Crystal, Theory, Remark, Singlet–triplet energy difference (triplet minus singlet) [kJ mol⁻¹]
gaseous RhH(PH2)Cl3, ωB97M-V//ωB97X-D3(BJ), "a ground state's spin is unsure; a species has a lower, rearranged form", 17.1
gaseous Rh(OH)3, PBE0-D3(BJ)//ωB97X-D3(BJ), -, 32.8